Computed values

According to r2SCAN meta-GGA, intermetallic Rh7In3 [C2/m] has a mean Bader charge on rhodium atoms of -0.33 e and a mean Bader charge on indium atoms of 0.76 e.